Computed values

r²SCAN+rVV10//rev-vdW-DF2 gives Al(C₂H₅)₂Cl adsorbed on Al/Cu-terminated η2-CuAl(001) (axes b < c < a) (remark: the same calculation in rev-vdW-DF2 missed its lab check on binding energies) an adsorption Gibbs free energy ΔG_ads(T, p) at T = 200 °C and p = 10 Pa, harmonic approximation of -0.63 eV, an adsorption Gibbs free energy ΔG_ads(T, p) at T = 300 °C and p = 10 Pa, harmonic approximation of -0.36 eV and an adsorption Gibbs free energy ΔG_ads(T, p) at T = 400 °C and p = 10 Pa, harmonic approximation of -0.08 eV.
rev-vdW-DF2 gives RuCp2 adsorbed on Ru(0001) (remark: this method missed its lab check on binding energies) an adsorption Gibbs free energy ΔG_ads(T, p) at T = 200 °C and p = 10 Pa, harmonic approximation of 0.05 eV.
RPBE//rev-vdW-DF2 predicts that Al(CH₃O)I₂ on aluminum-terminated D0₂₃-structured ZrAl₃(110) (remark: the same calculation in rev-vdW-DF2 missed its lab check on binding energies) has an adsorption Gibbs free energy ΔG_ads(T, p) at T = 200 °C and p = 10 Pa, harmonic approximation of -0.48 eV, an adsorption Gibbs free energy ΔG_ads(T, p) at T = 300 °C and p = 10 Pa, harmonic approximation of -0.19 eV and an adsorption Gibbs free energy ΔG_ads(T, p) at T = 400 °C and p = 10 Pa, harmonic approximation of 0.10 eV.
optB88-vdW//rev-vdW-DF2 gives 1,5-cyclooctadiene on rhodium (100) (cod: 1,5-cyclooctadiene) (remark: the same calculation in rev-vdW-DF2 missed its lab check on binding energies) an adsorption Gibbs free energy ΔG_ads(T, p) at T = 200 °C and p = 10 Pa, harmonic approximation of -0.97 eV, an adsorption Gibbs free energy ΔG_ads(T, p) at T = 300 °C and p = 10 Pa, harmonic approximation of -0.68 eV and an adsorption Gibbs free energy ΔG_ads(T, p) at T = 400 °C and p = 10 Pa, harmonic approximation of -0.40 eV.
rev-vdW-DF2 predicts that AlCl adsorbed on Al/Ru-terminated RuAl(110) (remark: this method missed its lab check on binding energies) has an adsorption Gibbs free energy ΔG_ads(T, p) at T = 200 °C and p = 10 Pa, harmonic approximation of -1.83 eV, an adsorption Gibbs free energy ΔG_ads(T, p) at T = 300 °C and p = 10 Pa, harmonic approximation of -1.60 eV and an adsorption Gibbs free energy ΔG_ads(T, p) at T = 400 °C and p = 10 Pa, harmonic approximation of -1.37 eV.
RPBE//rev-vdW-DF2 gives SiH₃Br(ads) on the mixed Mo–Si termination of tetragonal MoSi₂(110) (remark: the same calculation in rev-vdW-DF2 missed its lab check on binding energies) an adsorption Gibbs free energy ΔG_ads(T, p) at T = 200 °C and p = 10 Pa, harmonic approximation of 0.35 eV, an adsorption Gibbs free energy ΔG_ads(T, p) at T = 300 °C and p = 10 Pa, harmonic approximation of 0.60 eV and an adsorption Gibbs free energy ΔG_ads(T, p) at T = 400 °C and p = 10 Pa, harmonic approximation of 0.84 eV.
optB88-vdW//rev-vdW-DF2 predicts that Co/Si-terminated CoSi₂(110) with adsorbed CoF₂ (remark: the same calculation in rev-vdW-DF2 missed its lab check on binding energies; some starts fell apart, so it may be short-lived) has an adsorption Gibbs free energy ΔG_ads(T, p) at T = 200 °C and p = 10 Pa, harmonic approximation of -1.36 eV, an adsorption Gibbs free energy ΔG_ads(T, p) at T = 300 °C and p = 10 Pa, harmonic approximation of -1.09 eV and an adsorption Gibbs free energy ΔG_ads(T, p) at T = 400 °C and p = 10 Pa, harmonic approximation of -0.83 eV.
rev-vdW-DF2 gives adsorbed W(C₆H₆)₂ on Si-terminated tetragonal WSi₂(112) (remark: this method missed its lab check on binding energies) an adsorption Gibbs free energy ΔG_ads(T, p) at T = 200 °C and p = 10 Pa, harmonic approximation of 0.15 eV.
r²SCAN+rVV10//rev-vdW-DF2 gives AlH(CH₃)I on the (101) face of Al/Cu-terminated θ-CuAl₂ (remark: the same calculation in rev-vdW-DF2 missed its lab check on binding energies) an adsorption Gibbs free energy ΔG_ads(T, p) at T = 200 °C and p = 10 Pa, harmonic approximation of -0.59 eV, an adsorption Gibbs free energy ΔG_ads(T, p) at T = 300 °C and p = 10 Pa, harmonic approximation of -0.32 eV and an adsorption Gibbs free energy ΔG_ads(T, p) at T = 400 °C and p = 10 Pa, harmonic approximation of -0.05 eV.
optB88-vdW//rev-vdW-DF2 gives Al(MeC(NMe)2)Cl₂ adsorbed on Al-terminated Ni₂Al₃(10-11) (Me-amd: N,N'-dimethylacetamidinate) (remark: the same calculation in rev-vdW-DF2 missed its lab check on binding energies) an adsorption Gibbs free energy ΔG_ads(T, p) at T = 200 °C and p = 10 Pa, harmonic approximation of -1.13 eV, an adsorption Gibbs free energy ΔG_ads(T, p) at T = 300 °C and p = 10 Pa, harmonic approximation of -0.77 eV and an adsorption Gibbs free energy ΔG_ads(T, p) at T = 400 °C and p = 10 Pa, harmonic approximation of -0.42 eV.
rev-vdW-DF2 gives the Ti(N(CH₃)₂)2Cl₂ adsorbate on a Ti₅Si₃(0001) slab with Si/Ti termination (remark: this method missed its lab check on binding energies) an adsorption Gibbs free energy ΔG_ads(T, p) at T = 200 °C and p = 10 Pa, harmonic approximation of -1.69 eV, an adsorption Gibbs free energy ΔG_ads(T, p) at T = 300 °C and p = 10 Pa, harmonic approximation of -1.35 eV and an adsorption Gibbs free energy ΔG_ads(T, p) at T = 400 °C and p = 10 Pa, harmonic approximation of -1.01 eV.
rev-vdW-DF2 predicts that AlH2(Me-amd) adsorbed on Al/Ni-terminated NiAl(110) (Me-amd: N,N'-dimethylacetamidinate) (remark: this method missed its lab check on binding energies) has an adsorption Gibbs free energy ΔG_ads(T, p) at T = 400 °C and p = 10 Pa, harmonic approximation of -0.31 eV.
optB88-vdW//rev-vdW-DF2 predicts that SiHF3 adsorbed on Pt(111) (remark: the same calculation in rev-vdW-DF2 missed its lab check on binding energies; some starts fell apart, so it may be short-lived) has an adsorption Gibbs free energy ΔG_ads(T, p) at T = 200 °C and p = 10 Pa, harmonic approximation of 0.79 eV, an adsorption Gibbs free energy ΔG_ads(T, p) at T = 300 °C and p = 10 Pa, harmonic approximation of 1.00 eV and an adsorption Gibbs free energy ΔG_ads(T, p) at T = 400 °C and p = 10 Pa, harmonic approximation of 1.21 eV.
r²SCAN+rVV10//rev-vdW-DF2 gives Ir(CH₂CHCH₂)(CO)₃/Ir(100) (remark: the same calculation in rev-vdW-DF2 missed its lab check on binding energies) an adsorption Gibbs free energy ΔG_ads(T, p) at T = 200 °C and p = 10 Pa, harmonic approximation of -4.22 eV, an adsorption Gibbs free energy ΔG_ads(T, p) at T = 300 °C and p = 10 Pa, harmonic approximation of -3.90 eV and an adsorption Gibbs free energy ΔG_ads(T, p) at T = 400 °C and p = 10 Pa, harmonic approximation of -3.58 eV.
optB88-vdW//rev-vdW-DF2 predicts that Ni(dmap)2 adsorbed on Ni/Si-terminated NiSi(111) (dmap: 1-dimethylamino-2-propoxide) (remark: the same calculation in rev-vdW-DF2 missed its lab check on binding energies; some starts fell apart, so it may be short-lived) has an adsorption Gibbs free energy ΔG_ads(T, p) at T = 200 °C and p = 10 Pa, harmonic approximation of -3.51 eV, an adsorption Gibbs free energy ΔG_ads(T, p) at T = 300 °C and p = 10 Pa, harmonic approximation of -3.24 eV and an adsorption Gibbs free energy ΔG_ads(T, p) at T = 400 °C and p = 10 Pa, harmonic approximation of -2.97 eV.
rev-vdW-DF2 predicts that [CH3][N]1[SiH]2[N]([CH3])[C]12[CH3] adsorbed on Ni(111) (remark: this method missed its lab check on binding energies; some starts fell apart, so it may be short-lived) has an adsorption Gibbs free energy ΔG_ads(T, p) at T = 200 °C and p = 10 Pa, harmonic approximation of -2.23 eV, an adsorption Gibbs free energy ΔG_ads(T, p) at T = 300 °C and p = 10 Pa, harmonic approximation of -1.96 eV and an adsorption Gibbs free energy ΔG_ads(T, p) at T = 400 °C and p = 10 Pa, harmonic approximation of -1.68 eV.
RPBE//rev-vdW-DF2 predicts that adsorbed CH₂CHCCH on Si–Ti-terminated C54-TiSi₂(131) (lattice constants ordered a < b < c) (remark: the same calculation in rev-vdW-DF2 missed its lab check on binding energies) has an adsorption Gibbs free energy ΔG_ads(T, p) at T = 200 °C and p = 10 Pa, harmonic approximation of -0.81 eV, an adsorption Gibbs free energy ΔG_ads(T, p) at T = 300 °C and p = 10 Pa, harmonic approximation of -0.50 eV and an adsorption Gibbs free energy ΔG_ads(T, p) at T = 400 °C and p = 10 Pa, harmonic approximation of -0.21 eV.
rev-vdW-DF2 predicts that SiF₂ on Si-terminated ZrSi₂(021) (cell axes c < a < b) (remark: this method missed its lab check on binding energies) has an adsorption Gibbs free energy ΔG_ads(T, p) at T = 200 °C and p = 10 Pa, harmonic approximation of -0.80 eV, an adsorption Gibbs free energy ΔG_ads(T, p) at T = 300 °C and p = 10 Pa, harmonic approximation of -0.55 eV and an adsorption Gibbs free energy ΔG_ads(T, p) at T = 400 °C and p = 10 Pa, harmonic approximation of -0.29 eV.
optB88-vdW//rev-vdW-DF2 predicts that Ru(chd)(CO)3 adsorbed on Ru/Si-terminated CsCl-type RuSi(110) (chd: 1,3-cyclohexadiene) (remark: the same calculation in rev-vdW-DF2 missed its lab check on binding energies) has an adsorption Gibbs free energy ΔG_ads(T, p) at T = 200 °C and p = 10 Pa, harmonic approximation of -0.34 eV, an adsorption Gibbs free energy ΔG_ads(T, p) at T = 300 °C and p = 10 Pa, harmonic approximation of -0.03 eV and an adsorption Gibbs free energy ΔG_ads(T, p) at T = 400 °C and p = 10 Pa, harmonic approximation of 0.27 eV.